Relaxed structures from a DFT study of these cases:
- a Si dangling bond (backed by three Si) with added O near the interface of SiO2 on Si0.75Ge0.25(001) strained to Si
- a Si dangling bond (backed by three Si) near the interface of SiO2 on Si0.75Ge0.25(001) strained to Si

They can include metastable forms and reference structures, such as a clean host or a free molecule. Learned potentials proposed many of the starting structures, and made any amorphous part.

A periodic cell (Ge20H5O70Si113, charge -1), relaxed in r2SCAN:
208
Lattice="10.8886 0 0 0 10.8886 0 0.5327 0.1803 30.2467" pbc="T T T"
O 2.795 8.219 0.136
O 8.312 2.684 0.273
Si 1.655 7.103 0.574
Si 7.287 7.272 0.575
Si 9.047 9.019 0.643
Si 3.917 9.357 0.58
Si 1.259 1.276 0.673
Si 4.396 4.107 0.701
Si 7.246 1.536 0.796
Si 9.402 3.788 0.841
Si 2.791 5.422 1.861
Si 8.237 5.52 1.933
Si 0.034 8.183 1.905
Si 5.548 8.2 1.898
Si 2.792 0.038 1.951
Si 5.658 2.726 2.086
Si 8.296 10.79 2.071
Si 0.037 2.614 2.15
Si 4.177 6.793 3.245
Si 4.182 1.374 3.33
Si 1.474 4.073 3.312
Si 9.645 6.79 3.33
Si 1.422 9.533 3.298
Si 6.977 4.129 3.395
Si 6.831 9.522 3.379
Si 9.61 1.252 3.482
Si 2.83 8.168 4.632
Si 2.851 2.754 4.7
Ge 0.091 5.405 4.733
Ge 5.509 5.445 4.721
Si 8.271 8.171 4.691
Si 8.299 2.73 4.755
Ge 0.109 10.807 4.821
Ge 5.485 10.877 4.772
Ge 1.499 1.383 6.137
Si 4.169 4.076 6.139
Ge 1.497 6.824 6.104
Ge 6.922 6.825 6.131
Si 4.124 9.482 6.126
Ge 6.908 1.39 6.15
Si 9.637 4.041 6.162
Si 9.585 9.467 6.169
Si 5.53 2.748 7.526
Si 10.995 2.715 7.543
Si 2.839 5.441 7.52
Si 8.281 5.415 7.506
Si 10.979 8.146 7.515
Si 5.518 8.179 7.512
Si 2.827 10.866 7.519
Si 8.269 10.875 7.529
Si 4.168 1.375 8.856
Si 9.615 1.36 8.901
Si 1.493 4.06 8.88
Si 6.928 4.071 8.886
Si 4.179 6.819 8.895
Si 9.629 6.78 8.866
Si 1.456 9.505 8.872
Si 6.893 9.524 8.878
Si 8.274 8.153 10.205
Si 2.865 2.733 10.257
Si 8.281 2.738 10.28
Ge 5.551 5.429 10.276
Ge 10.984 5.396 10.259
Si 2.83 8.194 10.262
Ge 5.507 10.903 10.257
Ge 10.975 10.852 10.282
Si 9.576 9.465 11.633
Ge 1.515 1.364 11.667
Ge 6.875 1.408 11.693
Si 4.201 4.061 11.684
Si 9.638 4.057 11.694
Ge 1.495 6.786 11.663
Ge 6.956 6.823 11.684
Si 4.147 9.56 11.672
Si 11.024 2.713 13.039
Si 10.919 8.099 12.999
Si 5.541 8.232 12.989
Si 8.209 10.818 12.979
Si 2.897 5.429 13.058
Si 8.318 5.427 13.088
Si 2.842 10.9 13.124
Si 5.523 2.778 13.153
Si 9.592 1.284 14.244
Si 1.402 9.427 14.307
Si 1.541 4.055 14.398
Si 4.256 6.88 14.366
Si 6.864 9.524 14.424
Si 6.962 4.132 14.5
Si 9.63 6.797 14.493
Si 4.171 1.415 14.551
Si 10.884 10.751 15.583
Si 8.361 2.648 15.698
Si 2.792 8.155 15.69
Ge 11.078 5.408 15.81
Ge 5.763 5.744 15.845
Si 8.258 8.218 15.802
Si 3.021 2.978 15.929
Ge 5.565 10.917 15.903
O 1.062 0.887 16.295
Si 10.068 3.613 16.977
Si 4.202 4.602 17.081
Si 1.804 6.572 17.113
Si 3.941 9.608 17.088
Si 9.406 9.758 17.091
Si 7.285 1.164 17.154
Si 0.81 2.009 17.438
O 2.316 2.628 17.43
Ge 6.93 7.187 17.509
O 3.016 5.602 17.643
O 8.357 10.907 17.649
H 3.007 10.533 17.79
H 9.64 3.982 18.338
O 5.007 3.978 18.352
O 1.097 7.221 18.427
O 9.987 8.973 18.412
O 6.794 2.018 18.456
Si 5.327 8.576 18.612
O 0.339 1.227 18.771
Si 6.316 3.419 19.114
O 7.544 4.488 19.131
O 9.589 6.428 19.188
Si 10.63 7.684 19.168
Si 8.009 6.037 19.394
O 5.921 9.879 19.438
O 4.751 7.551 19.765
Si 10.957 1.258 20.362
O 5.863 3.148 20.622
O 9.365 1.203 20.709
O 11.052 8.156 20.653
O 0.718 2.622 20.905
Si 5.655 10.435 20.945
O 4.676 0.825 21.019
O 7.762 6.319 20.984
O 0.733 10.791 20.968
O 3.293 2.999 21.292
Si 4.573 7.696 21.379
Si 4.753 2.372 21.502
O 7.071 10.905 21.533
Si 10.96 9.456 21.616
O 1.622 4.99 21.669
O 3.053 7.293 21.741
Si 8.619 0.281 21.831
Si 1.81 3.371 21.829
O 4.946 9.229 21.771
O 9.381 9.741 21.863
O 5.544 6.707 22.191
Si 7.033 6.139 22.435
Si 2.367 6.096 22.594
O 6.991 4.589 22.914
O 5.278 2.526 23.023
O 0.823 9.175 23.003
O 8.748 1.012 23.25
O 1.529 2.843 23.324
O 3.528 5.286 23.371
O 7.724 7.017 23.602
O 1.365 6.717 23.69
Si 6.239 3.517 23.888
H 1.941 3.27 24.085
Si 0.683 8.092 24.198
O 10.028 7.798 24.471
Si 8.149 1.231 24.732
O 7.277 2.597 24.71
Si 3.953 5.154 24.927
O 5.341 4.334 24.952
Si 8.599 7.261 24.952
O 7.239 10.83 25.135
O 2.727 4.282 25.54
O 1.369 8.663 25.52
O 4.102 6.617 25.566
O 9.429 1.421 25.7
O 8.758 5.85 25.729
O 7.974 8.41 25.913
O 5.451 8.881 25.911
H 2.828 10.646 26.086
Si 6.89 9.599 26.152
O 0.926 2.57 26.393
Si 4.595 7.705 26.676
Si 2.171 9.473 26.671
Si 10.28 2.214 26.824
Si 2.124 3.56 26.86
O 9.561 3.631 27.091
Si 9.031 5.169 27.184
O 3.276 8.445 27.276
O 3.307 2.723 27.538
O 6.89 10.265 27.633
O 5.445 6.962 27.8
O 1.126 9.976 27.805
O 5.342 4.458 27.888
O 1.618 4.713 27.856
O 10.229 6.054 27.876
O 5.538 1.658 28.022
O 7.677 5.105 27.999
O 10.373 1.193 28.088
Si 4.714 3.051 28.294
Si 6.316 5.806 28.617
Si 6.147 0.328 28.715
Si 0.58 5.528 28.775
Si 11.011 10.763 28.797
O 7.337 7.094 29.335
O 9.882 9.731 29.344
O 1.406 6.727 29.484
O 5.029 10.312 29.495
O 7.247 0.857 29.77
H 2.319 2.34 29.875
O 4.394 3.146 29.899
O 10.863 4.504 29.862
O 0.887 0.32 30.149
O 5.824 5.39 30.164

A periodic cell (Ge20H5O70Si113, net moment 1 μB), relaxed in r2SCAN:
208
Lattice="10.8886 0 0 0 10.8886 0 0.5327 0.1803 30.2467" pbc="T T T"
O 2.793 8.22 0.142
O 8.314 2.682 0.281
Si 1.65 7.103 0.558
Si 7.286 7.274 0.56
Si 9.043 9.022 0.624
Si 3.918 9.358 0.565
Si 1.256 1.269 0.65
Si 4.394 4.109 0.683
Si 7.244 1.533 0.783
Si 9.404 3.791 0.829
Si 2.79 0.039 1.95
Si 2.79 5.423 1.864
Si 8.23 5.519 1.94
Si 5.547 8.197 1.904
Si 10.915 8.186 1.906
Si 0.05 2.616 2.144
Si 5.652 2.724 2.085
Si 8.298 10.786 2.074
Si 4.171 6.796 3.239
Si 4.179 1.373 3.326
Si 1.473 4.077 3.31
Si 9.641 6.793 3.328
Si 1.42 9.535 3.286
Si 6.97 4.127 3.387
Si 6.831 9.521 3.378
Si 9.611 1.262 3.466
Si 2.825 8.171 4.645
Si 2.848 2.754 4.706
Ge 0.089 5.407 4.737
Ge 5.506 5.451 4.729
Si 8.269 8.171 4.703
Si 8.296 2.731 4.765
Ge 0.107 10.809 4.824
Ge 5.484 10.879 4.776
Ge 1.495 1.383 6.136
Si 4.168 4.077 6.138
Ge 1.493 6.823 6.108
Ge 6.919 6.825 6.136
Si 4.124 9.486 6.128
Ge 6.906 1.387 6.152
Si 9.636 4.045 6.162
Si 9.585 9.471 6.17
Si 5.529 2.75 7.535
Si 2.838 5.441 7.53
Si 8.28 5.415 7.517
Si 10.979 8.149 7.526
Si 5.515 8.181 7.524
Si 2.825 10.867 7.53
Si 8.268 10.876 7.54
Si 10.992 2.716 7.552
Si 4.166 1.378 8.861
Si 9.614 1.362 8.908
Si 1.492 4.06 8.885
Si 6.927 4.072 8.892
Si 4.177 6.82 8.901
Si 9.628 6.783 8.872
Si 1.457 9.507 8.88
Si 6.891 9.524 8.885
Si 8.272 8.154 10.218
Si 2.864 2.734 10.27
Si 8.279 2.739 10.293
Ge 5.551 5.431 10.287
Ge 10.985 5.399 10.269
Si 2.829 8.194 10.275
Ge 5.506 10.906 10.267
Ge 10.975 10.854 10.293
Si 9.575 9.466 11.642
Ge 1.514 1.365 11.677
Ge 6.872 1.41 11.702
Si 4.201 4.062 11.693
Si 9.637 4.059 11.702
Ge 1.494 6.786 11.673
Ge 6.956 6.824 11.695
Si 4.147 9.562 11.68
Si 11.023 2.715 13.05
Si 10.918 8.1 13.009
Si 5.54 8.233 13.001
Si 8.207 10.819 12.989
Si 2.897 5.429 13.07
Si 8.318 5.428 13.1
Si 2.842 10.9 13.135
Si 5.523 2.78 13.165
Si 9.589 1.285 14.252
Si 1.403 9.427 14.316
Si 1.541 4.055 14.407
Si 4.256 6.881 14.376
Si 6.865 9.525 14.434
Si 6.962 4.134 14.511
Si 9.631 6.797 14.503
Si 4.172 1.415 14.559
Si 10.885 10.753 15.59
Si 8.363 2.649 15.709
Si 2.792 8.156 15.699
Ge 11.078 5.408 15.821
Si 8.259 8.22 15.812
Si 3.022 2.978 15.94
Ge 5.764 5.747 15.855
Ge 5.565 10.917 15.911
O 1.063 0.897 16.287
Si 10.069 3.613 16.988
Si 4.203 4.603 17.091
Si 1.804 6.574 17.124
Si 3.94 9.611 17.095
Si 9.409 9.759 17.103
Si 7.285 1.165 17.164
Si 0.811 2.006 17.445
O 2.317 2.627 17.436
Ge 6.932 7.189 17.517
O 3.016 5.603 17.648
O 8.357 10.907 17.652
H 3.002 10.538 17.788
H 9.64 3.984 18.348
O 5.008 3.977 18.357
O 1.097 7.224 18.434
O 9.988 8.973 18.419
O 6.793 2.018 18.462
Si 5.326 8.578 18.619
O 0.338 1.212 18.768
Si 6.317 3.42 19.123
O 7.545 4.488 19.13
O 9.59 6.428 19.189
Si 10.63 7.684 19.179
Si 8.011 6.034 19.399
O 5.92 9.883 19.438
O 4.751 7.551 19.765
Si 10.957 1.253 20.362
O 5.864 3.15 20.63
O 9.364 1.2 20.705
O 11.049 8.154 20.663
O 0.72 2.621 20.89
Si 5.653 10.438 20.948
O 4.675 0.827 21.02
O 7.76 6.318 20.986
O 0.733 10.789 20.973
O 3.292 3.002 21.29
Si 4.57 7.696 21.38
Si 4.75 2.373 21.505
O 7.07 10.905 21.534
Si 10.959 9.457 21.625
O 1.618 4.991 21.66
O 3.049 7.295 21.738
Si 8.618 0.282 21.831
Si 1.806 3.372 21.82
O 4.944 9.229 21.77
O 9.381 9.744 21.873
O 5.54 6.706 22.191
Si 7.029 6.139 22.436
Si 2.363 6.095 22.586
O 6.989 4.59 22.918
O 5.273 2.527 23.028
O 0.82 9.174 23.013
O 8.744 1.023 23.247
O 1.517 2.845 23.314
O 3.526 5.283 23.363
O 7.72 7.019 23.601
O 1.367 6.712 23.69
Si 6.235 3.518 23.889
H 1.935 3.271 24.072
Si 0.682 8.084 24.2
O 10.031 7.783 24.48
Si 8.144 1.235 24.727
O 7.272 2.6 24.719
Si 3.949 5.157 24.917
Si 8.595 7.258 24.948
O 5.336 4.336 24.955
O 7.236 10.832 25.131
O 2.722 4.288 25.537
O 1.365 8.651 25.528
O 4.097 6.618 25.562
O 9.422 1.419 25.702
O 8.738 5.845 25.731
O 7.974 8.408 25.913
O 5.45 8.882 25.909
Si 6.891 9.597 26.141
H 2.825 10.645 26.081
O 0.923 2.569 26.389
Si 4.594 7.704 26.667
Si 2.173 9.469 26.665
Si 10.277 2.214 26.816
Si 2.123 3.558 26.848
O 9.561 3.63 27.098
Si 9.026 5.166 27.179
O 3.28 8.446 27.281
O 3.306 2.722 27.53
O 6.893 10.261 27.628
O 5.443 6.96 27.796
O 1.135 9.973 27.811
O 5.345 4.456 27.89
O 1.621 4.704 27.861
O 10.227 6.055 27.867
O 5.54 1.659 28.025
O 7.683 5.102 28.018
O 10.376 1.196 28.089
Si 4.71 3.049 28.283
Si 6.31 5.8 28.603
Si 6.151 0.324 28.7
Si 0.579 5.53 28.758
Si 11.011 10.763 28.784
O 7.332 7.103 29.329
O 9.877 9.73 29.333
O 1.403 6.73 29.475
O 5.032 10.313 29.491
O 7.248 0.85 29.767
H 2.314 2.323 29.844
O 4.384 3.147 29.894
O 10.86 4.519 29.863
O 0.872 0.31 30.156
O 5.824 5.396 30.162

A periodic cell (Ge20H5O70Si113, charge -1), relaxed in HSE06:
208
Lattice="10.8886 0 0 0 10.8886 0 0.5327 0.1803 30.2467" pbc="T T T"
O 2.798 8.212 0.169
O 8.307 2.685 0.306
Si 1.66 7.095 0.599
Si 7.287 7.266 0.596
Si 3.918 9.35 0.606
Si 1.263 1.267 0.687
Si 4.4 4.111 0.714
Si 9.052 9.019 0.66
Si 7.244 1.534 0.817
Si 9.401 3.785 0.863
Si 2.8 5.421 1.882
Si 0.033 8.177 1.92
Si 5.551 8.195 1.916
Si 2.785 0.026 1.971
Si 8.236 5.517 1.952
Si 5.653 2.722 2.099
Si 8.295 10.786 2.084
Si 0.039 2.605 2.161
Si 4.176 1.37 3.341
Si 1.477 4.066 3.32
Si 4.179 6.792 3.262
Si 9.643 6.789 3.343
Si 1.419 9.524 3.314
Si 6.974 4.124 3.406
Si 6.833 9.517 3.391
Si 9.609 1.249 3.493
Si 2.83 8.164 4.643
Si 2.85 2.751 4.709
Ge 0.091 5.398 4.737
Ge 5.508 5.44 4.733
Si 8.271 8.169 4.701
Si 8.298 2.727 4.761
Ge 0.106 10.802 4.831
Ge 5.482 10.873 4.778
Ge 1.498 1.38 6.144
Si 4.165 4.072 6.147
Ge 1.495 6.818 6.11
Ge 6.921 6.822 6.139
Si 4.121 9.479 6.134
Ge 6.905 1.387 6.154
Si 9.635 4.037 6.166
Si 9.582 9.464 6.178
Si 5.527 2.745 7.529
Si 10.991 2.712 7.546
Si 2.837 5.436 7.524
Si 8.281 5.41 7.508
Si 10.976 8.142 7.517
Si 5.515 8.177 7.517
Si 2.826 10.861 7.523
Si 8.266 10.871 7.532
Si 4.166 1.373 8.855
Si 9.611 1.359 8.9
Si 1.49 4.057 8.879
Si 6.927 4.067 8.884
Si 4.174 6.818 8.895
Si 9.626 6.778 8.864
Si 1.454 9.501 8.87
Si 6.89 9.521 8.878
Si 8.272 8.151 10.2
Si 2.863 2.73 10.252
Si 8.277 2.736 10.277
Ge 5.549 5.426 10.27
Ge 10.982 5.396 10.256
Si 2.826 8.192 10.259
Ge 10.972 10.849 10.276
Ge 5.505 10.903 10.255
Si 9.572 9.462 11.626
Ge 1.513 1.361 11.658
Ge 6.872 1.407 11.693
Si 4.198 4.058 11.676
Si 9.632 4.056 11.686
Ge 1.492 6.786 11.662
Ge 6.952 6.823 11.677
Si 4.141 9.56 11.665
Si 11.019 2.713 13.023
Si 2.897 5.426 13.048
Si 10.914 8.103 12.994
Si 5.533 8.231 12.977
Si 8.209 10.811 12.972
Si 5.515 2.778 13.146
Si 8.313 5.425 13.076
Si 2.838 10.897 13.117
Si 9.594 1.283 14.228
Si 1.4 9.43 14.302
Si 1.536 4.051 14.378
Si 4.252 6.88 14.354
Si 6.856 9.52 14.409
Si 4.163 1.413 14.54
Si 6.955 4.133 14.484
Si 9.62 6.799 14.477
Si 10.877 10.752 15.572
Si 8.356 2.645 15.668
Si 2.791 8.153 15.679
Ge 11.074 5.409 15.779
Ge 5.76 5.747 15.831
Si 8.238 8.21 15.787
Si 3.006 2.975 15.913
Ge 5.56 10.913 15.886
O 1.041 0.87 16.32
Si 10.057 3.617 16.941
Si 7.282 1.167 17.128
Si 4.192 4.599 17.059
Si 1.797 6.567 17.092
Si 3.942 9.603 17.078
Si 9.389 9.751 17.061
Si 0.795 2.02 17.432
O 2.3 2.633 17.407
Ge 6.921 7.183 17.506
O 3.008 5.599 17.618
O 8.351 10.907 17.617
H 3.007 10.529 17.771
O 5.007 3.978 18.324
H 9.614 4.002 18.292
O 6.795 2.03 18.422
O 1.081 7.213 18.399
O 9.976 8.96 18.371
Si 5.32 8.577 18.614
O 11.21 1.284 18.785
Si 6.308 3.42 19.093
O 7.535 4.489 19.128
Si 10.622 7.686 19.143
O 9.581 6.433 19.186
Si 8.006 6.032 19.394
O 5.907 9.881 19.437
O 4.751 7.558 19.771
Si 10.947 1.285 20.375
O 5.843 3.138 20.593
O 11.054 8.18 20.615
O 9.359 1.226 20.73
O 0.709 2.636 20.938
Si 5.65 10.437 20.943
O 4.669 0.822 21.02
O 7.766 6.308 20.984
O 0.724 10.809 20.952
O 3.285 2.995 21.298
Si 4.582 7.7 21.384
Si 4.745 2.37 21.491
O 7.068 10.908 21.519
Si 10.954 9.469 21.587
O 1.63 4.995 21.693
O 3.067 7.291 21.747
Si 8.613 0.28 21.829
O 4.948 9.233 21.773
O 9.376 9.745 21.83
Si 1.811 3.378 21.85
O 5.564 6.724 22.195
Si 7.046 6.141 22.438
Si 2.371 6.108 22.608
O 6.983 4.594 22.918
O 5.282 2.53 23.004
O 0.811 9.184 22.974
O 8.739 0.977 23.262
O 1.543 2.85 23.344
O 3.526 5.305 23.395
O 7.753 7.007 23.602
O 1.364 6.743 23.687
Si 6.234 3.513 23.879
H 1.944 3.285 24.104
Si 0.686 8.121 24.185
O 10.038 7.832 24.484
Si 8.146 1.228 24.739
O 7.273 2.59 24.691
O 5.329 4.312 24.949
Si 3.956 5.152 24.944
Si 8.616 7.273 24.956
O 7.236 10.839 25.169
O 1.39 8.715 25.486
O 2.724 4.294 25.56
O 4.13 6.606 25.589
O 9.429 1.441 25.694
O 8.796 5.869 25.737
O 7.969 8.415 25.909
O 5.452 8.879 25.947
H 2.854 10.663 26.132
Si 6.889 9.601 26.175
O 0.928 2.577 26.41
Si 4.597 7.697 26.7
Si 2.176 9.481 26.674
Si 10.279 2.219 26.826
Si 2.127 3.563 26.876
O 9.562 3.635 27.097
Si 9.046 5.177 27.189
O 3.262 8.43 27.272
O 3.316 2.734 27.548
O 6.886 10.264 27.655
O 5.433 6.957 27.834
O 1.114 9.963 27.799
O 5.368 4.448 27.911
O 1.62 4.704 27.883
O 10.242 6.048 27.896
O 7.683 5.132 27.986
O 10.368 1.18 28.075
O 5.526 1.651 28.055
Si 4.719 3.053 28.313
Si 6.325 5.804 28.635
Si 6.146 0.324 28.741
Si 0.585 5.519 28.8
Si 11.012 10.76 28.794
O 7.339 7.086 29.36
O 9.892 9.734 29.365
O 1.413 6.708 29.516
O 5.038 10.307 29.529
O 7.243 0.861 29.79
H 2.354 2.339 29.917
O 4.384 3.161 29.912
O 10.858 4.503 29.887
O 0.901 0.332 30.131
O 5.84 5.381 30.181

A periodic cell (Ge20H5O70Si113, net moment 1 μB), relaxed in HSE06:
208
Lattice="10.8886 0 0 0 10.8886 0 0.5327 0.1803 30.2467" pbc="T T T"
O 2.798 8.212 0.173
O 8.312 2.681 0.311
Si 1.657 7.095 0.58
Si 7.289 7.268 0.578
Si 9.049 9.02 0.637
Si 3.922 9.35 0.589
Si 1.261 1.26 0.663
Si 4.401 4.112 0.695
Si 7.244 1.531 0.799
Si 9.407 3.786 0.849
Si 2.8 5.422 1.884
Si 5.552 8.191 1.921
Si 10.916 8.18 1.92
Si 2.785 0.027 1.968
Si 8.232 5.517 1.957
Si 5.649 2.719 2.098
Si 8.299 10.78 2.086
Si 0.054 2.606 2.154
Si 4.176 1.367 3.335
Si 1.478 4.069 3.316
Si 4.175 6.794 3.254
Si 9.64 6.791 3.34
Si 1.419 9.525 3.299
Si 6.97 4.122 3.395
Si 6.835 9.515 3.389
Si 9.611 1.257 3.473
Si 2.849 2.75 4.714
Ge 0.092 5.4 4.741
Ge 5.507 5.446 4.74
Si 2.826 8.167 4.656
Si 8.271 8.168 4.711
Si 8.296 2.727 4.77
Ge 0.106 10.803 4.833
Ge 5.483 10.875 4.782
Ge 1.495 1.38 6.142
Si 4.166 4.072 6.145
Ge 1.493 6.817 6.113
Ge 6.921 6.822 6.143
Si 4.123 9.482 6.134
Ge 6.906 1.384 6.156
Si 9.636 4.04 6.165
Si 9.583 9.466 6.178
Si 5.529 2.747 7.536
Si 2.838 5.436 7.533
Si 8.283 5.41 7.518
Si 10.978 8.144 7.526
Si 5.513 8.178 7.527
Si 2.826 10.862 7.532
Si 8.268 10.872 7.543
Si 10.99 2.713 7.555
Si 4.166 1.375 8.858
Si 9.611 1.359 8.906
Si 1.491 4.056 8.884
Si 6.928 4.067 8.889
Si 4.174 6.818 8.9
Si 9.627 6.78 8.869
Si 1.456 9.502 8.876
Si 6.891 9.521 8.884
Si 8.272 8.15 10.21
Si 2.863 2.731 10.262
Si 8.277 2.736 10.288
Ge 5.55 5.428 10.28
Ge 10.984 5.398 10.264
Si 2.826 8.191 10.27
Ge 5.505 10.904 10.263
Ge 10.973 10.85 10.286
Si 9.573 9.462 11.633
Ge 1.514 1.361 11.667
Ge 6.871 1.408 11.7
Si 4.199 4.058 11.683
Si 9.633 4.057 11.692
Ge 1.493 6.786 11.67
Ge 6.954 6.822 11.687
Si 4.142 9.56 11.671
Si 11.019 2.713 13.032
Si 10.914 8.103 13.002
Si 5.534 8.231 12.986
Si 8.207 10.811 12.979
Si 2.898 5.425 13.058
Si 8.315 5.424 13.086
Si 2.84 10.897 13.126
Si 5.516 2.78 13.156
Si 9.592 1.283 14.233
Si 1.402 9.429 14.308
Si 1.537 4.051 14.386
Si 4.253 6.879 14.361
Si 6.857 9.52 14.417
Si 4.165 1.413 14.547
Si 6.956 4.134 14.493
Si 9.621 6.799 14.485
Si 10.878 10.753 15.576
Si 8.359 2.646 15.676
Si 2.793 8.153 15.685
Ge 11.075 5.408 15.788
Ge 5.762 5.749 15.839
Si 8.241 8.211 15.794
Si 3.008 2.975 15.921
Ge 5.561 10.912 15.893
O 1.044 0.881 16.306
Si 10.059 3.617 16.95
Si 7.283 1.166 17.136
Si 4.194 4.598 17.067
Si 1.798 6.568 17.1
Si 3.941 9.605 17.083
Si 9.393 9.752 17.07
Si 0.797 2.015 17.436
O 2.302 2.63 17.412
Ge 6.924 7.185 17.512
O 3.009 5.599 17.62
O 8.352 10.907 17.618
H 3.002 10.534 17.766
O 5.009 3.977 18.327
H 9.614 4.004 18.299
O 6.795 2.029 18.426
O 1.082 7.215 18.403
O 9.979 8.96 18.375
Si 5.32 8.58 18.619
O 11.209 1.264 18.777
Si 6.31 3.42 19.099
O 7.537 4.488 19.124
O 9.583 6.432 19.185
Si 10.623 7.686 19.151
Si 8.009 6.029 19.397
O 5.906 9.886 19.435
O 4.754 7.557 19.77
Si 10.949 1.28 20.37
O 5.847 3.14 20.599
O 11.052 8.179 20.622
O 9.36 1.223 20.724
O 0.711 2.638 20.915
Si 5.65 10.441 20.944
O 4.668 0.825 21.019
O 7.764 6.307 20.982
O 0.726 10.809 20.956
O 3.285 3 21.291
Si 4.581 7.703 21.384
Si 4.743 2.372 21.491
O 7.068 10.91 21.518
Si 10.954 9.47 21.592
O 1.627 4.997 21.682
O 3.065 7.294 21.744
Si 8.613 0.283 21.826
Si 1.808 3.379 21.835
O 4.948 9.236 21.771
O 9.377 9.747 21.836
O 5.562 6.727 22.197
Si 7.043 6.142 22.437
Si 2.37 6.108 22.598
O 6.981 4.597 22.921
O 5.275 2.534 23.006
O 0.808 9.183 22.981
O 8.737 0.987 23.257
O 1.532 2.848 23.328
O 3.527 5.303 23.385
O 7.755 7.01 23.598
O 1.369 6.739 23.686
Si 6.23 3.515 23.879
H 1.941 3.281 24.083
Si 0.689 8.114 24.185
O 10.044 7.817 24.496
Si 8.141 1.231 24.731
O 7.268 2.592 24.696
Si 3.953 5.153 24.932
O 5.327 4.315 24.952
Si 8.614 7.27 24.951
O 7.233 10.84 25.161
O 1.392 8.705 25.49
O 2.721 4.294 25.551
O 4.121 6.603 25.588
O 9.42 1.438 25.696
O 8.775 5.865 25.739
O 7.971 8.415 25.906
O 5.453 8.876 25.94
H 2.853 10.665 26.125
Si 6.89 9.598 26.159
O 0.926 2.573 26.404
Si 4.596 7.697 26.69
Si 2.181 9.48 26.666
Si 10.277 2.218 26.816
Si 2.125 3.561 26.861
O 9.565 3.636 27.102
Si 9.041 5.175 27.183
O 3.269 8.435 27.276
O 3.314 2.733 27.541
O 6.886 10.26 27.646
O 5.433 6.955 27.828
O 1.124 9.963 27.802
O 5.37 4.446 27.912
O 1.621 4.697 27.879
O 10.238 6.05 27.89
O 7.69 5.125 28.006
O 10.371 1.185 28.076
O 5.528 1.652 28.056
Si 4.715 3.052 28.301
Si 6.32 5.799 28.619
Si 6.15 0.321 28.723
Si 0.585 5.52 28.78
Si 11.013 10.76 28.779
O 7.335 7.095 29.352
O 9.888 9.732 29.351
O 1.413 6.71 29.505
O 5.043 10.308 29.524
O 7.247 0.854 29.783
H 2.353 2.324 29.886
O 4.377 3.163 29.906
O 10.861 4.515 29.885
O 0.885 0.322 30.137
O 5.841 5.387 30.178
